the aqueous half-reaction [Ru(NH3)(H2O)5]⁴⁺ + e⁻ ⇌ [Ru(NH3)(H2O)5]³⁺ by PBE0-D3(BJ)/SMD//B3LYP-D4 with no outer waters and a literature proton hydration energy (remark: the same calculation in ωB97M-V/SMD missed its lab check; the method's mean absolute error on like measurements is 0.38 V) → standard reduction potential vs. SHE 2.78 V
the aqueous half-reaction [VOCl(OH)(H2O)2] + H2O + H⁺ + e⁻ ⇌ [VCl(OH)2(H2O)3] by r2SCAN-D4/SMD//B3LYP-D4 with no outer waters (remark: the same calculation in ωB97M-V/SMD missed its lab check; the method's mean absolute error on like measurements is 0.26 V) → standard reduction potential vs. SHE -0.05 V
aqueous half-reaction [Ru(C5H7O2)(H2O)4]²⁺ + e⁻ ⇌ [Ru(C5H7O2)(H2O)4]⁺, ligand, in any protonation state: acetylacetonate by LC-ωPBE-D3(BJ)/SMD//B3LYP-D4 with no outer waters and a literature proton hydration energy (remark: the same calculation in ωB97M-V/SMD missed its lab check; the method's mean absolute error on like measurements is 0.44 V; a structure keeps a stray imaginary mode) → standard reduction potential vs. SHE 0.21 V
aqueous half-reaction [Cu(H2PO4)(H2O)5]⁺ + e⁻ ⇌ [Cu(H2PO4)(H2O)3] + 2 H2O, ligand, in any protonation state: phosphate by ωB97M-V/C-PCM//B3LYP-D4 with no outer waters and a literature proton hydration energy (remark: the same calculation in ωB97M-V/SMD missed its lab check) → standard reduction potential vs. SHE 0.57 V